When a Zn atom (neighbours O at 1.90, 1.92, 1.95 and 2.12 Å; nearest metal Zn at 2.82 Å; 2.53 Å from the defect) at interstitial H (charge +1; as a hydroxyl; nearest metals Zn at 2.4 Å, Zn at 2.5 Å, In at 2.6 Å, Ga at 2.9 Å and In at 3.0 Å) in amorphous InGaZnO₄ cooled from the melt at 3 K/ps is calculated with LAK on r²SCAN geometries (remark: such values missed their lab check; a learned potential made the glass; includes a lasting rearrangement of the glass), the ⁶⁷Zn quadrupole coupling C_Q (eQV_zz/h) is 26.7 MHz and the electric field gradient asymmetry parameter is 0.48.
We ran r²SCAN with semicore states on a Zn atom (bonded to 3 O at 1.89 to 1.94 Å) in a-InZnO (In:Zn = 1:3) (melt-quench model no. 2, without defects) (remark: such values missed their lab check; a learned potential made the glass) and found that its ⁶⁷Zn quadrupole coupling C_Q (eQV_zz/h) is 47.1 MHz.
When a Zn atom (neighbours O at 1.92, 2.05 and 2.05 Å; H at 1.66 Å; nearest metal Zn at 2.72 Å; 1.66 Å from the defect) at an O vacancy holding one H (charge -1; as H on metal; the missing O was bonded to 1 In and 3 Zn; nearest metals Zn at 1.8 Å, Zn at 2.2 Å, In at 2.3 Å, Zn at 2.5 Å and Zn at 3.1 Å) in a-InZnO (In:Zn = 1:5) is calculated with LAK on r²SCAN geometries (remark: such values missed their lab check; a learned potential made the glass; it may ionize in a larger cell; metals trap two of the electrons, and in HSE06 such forms are almost never as stable as charge +1), the ⁶⁷Zn quadrupole coupling C_Q (eQV_zz/h) is -12.4 MHz and the electric field gradient asymmetry parameter is 0.76.
We ran r²SCAN on a Zn atom (bonded to 4 O; 3.35 Å from the defect) at interstitial H (charge -1; as H on metal; nearest metals In at 1.7 Å, In at 2.4 Å, In at 3.1 Å, Zn at 3.3 Å and Zn at 3.6 Å) in amorphous In-Ga-Zn oxide (In:Ga:Zn = 4:2:3) (remark: such values missed their lab check; a learned potential made the glass; usually not the lowest form at this charge) and found that its ⁶⁷Zn quadrupole coupling C_Q (eQV_zz/h) is 22.4 MHz and its electric field gradient asymmetry parameter is 0.45.
We ran HSE06 on r²SCAN geometries on a Zn atom (bonded to 4 O at 1.92 to 2.05 Å) in amorphous multicomponent oxide with In, Ga and Zn cations in a mole ratio of 1:1:4 (melt-quench model no. 3, without defects) (remark: such values missed their lab check; a learned potential made the glass) and found that its ⁶⁷Zn quadrupole coupling C_Q (eQV_zz/h) is 16.1 MHz.
When a Zn atom (bonded to 4 O at 1.92 to 2.00 Å) in amorphous multicomponent oxide with In, Ga and Zn cations in a mole ratio of 1:1:2 (melt-quench model no. 5, without defects) is calculated with HSE06 on r²SCAN geometries (remark: such values missed their lab check; a learned potential made the glass), the ⁶⁷Zn quadrupole coupling C_Q (eQV_zz/h) is 24.6 MHz.